Computed values

Within PET-OMAD-S (machine-learned potential), Cs2Tl2BrCl5 (I4mm) is found to have a formation energy of -1.33 eV per atom.
Ga5BN4Sb2 (P3m1) was studied in optB88-vdW, where its formation energy equals -0.21 eV per atom.
V2S5 (I4/mmm) was studied in DFT (PBEsol) (remark: doubtful: it includes the strain energy of another functional's geometry), where its formation energy equals -0.36 eV per atom.
In4NP3 (R3m) was studied in PET-MAD-S 1.6 (machine-learned potential), where its formation energy equals -0.19 eV per atom.
K2N2O3S3 (Pm) was studied in SCAN (remark: doubtful: it includes the strain energy of another functional's geometry), where its formation energy equals -0.51 eV per atom.
Within DFT (r2SCAN), alpha-quartz SiO2 (P3121) is found to have a formation energy of -3.06 eV per atom. In the lab, it shows a formation enthalpy of -910.9 kJ/mol (low quartz (α-quartz), 298 K).
Within PBE+U, BaMn4O9 (Pmmn) is found to have a formation energy of -1.99 eV per atom.
LiPbAs (P42/mmc) was studied in DFT (r2SCAN), where its formation energy equals -0.27 eV per atom.
Within DFT (PBE), Ta3W3C2N (P3) (remark: doubtful: it includes the strain energy of another functional's geometry) is found to have a formation energy of -0.43 eV per atom.
CoNiGeSi (P21/m) was studied in PET-OMat-S (machine-learned potential), where its formation energy equals -0.37 eV per atom.
HgI (P63mc) was studied in DFT-LDA (remark: doubtful: it includes the strain energy of another functional's geometry), where its formation energy equals -0.18 eV per atom. Experimentally, Hg2I2 (I4/mmm) has a formation enthalpy of -121.34 kJ/mol, or -0.3144 eV/atom (298 K).
LaYO3 (P3m1) was studied in RPBE, where its formation energy equals -3.26 eV per atom.